Hf2Si3C5 [P3m1] (+3% biaxial strain in the (11-20) plane, other dimensions held) was studied in HSE06@PBE, where its calculated E_g^dir equals 1.948 eV.
MgZn2Te3 [P3m1] was studied in HSE06@PBE, where its calculated E_g^dir equals 2.118 eV.